First-principles data

When KRbAg2O4 (Amm2) (at p = 2.5 GPa) is calculated with r²SCAN0, the calculated Eg^dir is 3.943 eV.
When BeZnSi2P4 (I-4) is calculated with DD-PBE0+SOC, the calculated Eg^dir is 1.860 eV.
When SnSi5 (I-4m2) (uniaxial strain ∥ [001]: +3%) is calculated with evGW@r²SCAN, the calculated Eg^dir is 1.083 eV.
When CuAgB2S2Se2 (C2) is calculated with HISS, the calculated Eg^dir is 3.246 eV.
We ran HISS on MgGa2SiN4 (Pmm2) (constrained to the MgGa2GeN4 lattice) and found that its calculated Eg^dir is 3.713 eV.
When cinnabar mercury telluride (biaxially strained by +1% in the (11-20) plane) is calculated with DFT (PBEsol), the calculated Eg^dir is 0.553 eV. Measurements on unstrained HgTe (F-43m) find a band gap of 0.0 eV (300 K).
We ran hybrid DFT (HSE06) on V2MoO8 (Cmm2) (uniaxial strain ∥ [001]: -2%) (remark: doubtful: it relaxed to a cell whose proportions differ from the given one's by over 8%) and found that its calculated Eg^dir is 3.054 eV, its strain energy Es is 0.138 meV/atom and its σ (uniaxial, tension positive) is -0.201 GPa.
We ran DFT (r2SCAN) on CsAuO2 (C2/m) and found that its calculated Eg^dir is 1.462 eV.
We ran evGW0@r²SCAN on Mg2CdZnTe4 (Pmm2) (applied [010]–[100] shear of +2.25%) and found that its calculated Eg^dir is 2.811 eV.
When Zr2GeSiO8 (C2/m) is calculated with B3PW91, the calculated Eg^dir is 3.263 eV.
We ran N12-SX on Ga4NAs2Sb (I-42m) (at p = 0.5 GPa) and found that its calculated Eg^dir is 1.183 eV.
We ran DSH on ScIn3BN5 (R3m) and found that its calculated Eg^dir is 1.349 eV.
We ran hybrid DFT (HSE06) on MgSiPAs (I212121) and found that its calculated Eg^dir is 1.890 eV.
We ran DFT (PBEsol) on Mg2Hg2S3Se (P3m1) and found that its calculated Eg^dir is 0.272 eV.
When LuOI (P4/nmm) is calculated with HSE06+D3(BJ), the calculated Eg^dir is 4.561 eV.
When Ba2MgS2Br2 (I4/mmm) (biaxially strained by -1% in the (100) plane) is calculated with r²SCAN+D3(BJ), the calculated Eg^dir is 3.286 eV.
We ran GLLB-SC on chalcopyrite-type CuPN2 (uniaxial strain ∥ [110]: +2.25%) and found that its calculated Eg^dir is 4.182 eV.
We ran DFT (r2SCAN) on LiLu2AuO2Te2 (P-4m2) and found that its calculated Eg^dir is 1.303 eV.
We ran DFT (PBEsol) on Cs2AgRhCl6 (P-3m1) and found that its calculated Eg^dir is 1.425 eV.
We ran CAM-B3LYP on HfSnS4 (P-3m1) and found that its calculated Eg^dir is 5.419 eV.
We ran hybrid DFT (HSE06) on NbIrPb (F-43m) and found that its calculated Eg^dir is 1.908 eV.
When Ga3AlBSb5 (Imm2) is calculated with HISS, the calculated Eg^dir is 0.781 eV.
When K2PtS2 (Cmc2_1) is calculated with SCAN0, the calculated Eg^dir is 3.900 eV.
We ran DFT (LDA) on ordered Sn0.125Si0.875 (I-42m) (constrained to the GeSi7 lattice) and found that its calculated Eg^dir is 0.674 eV.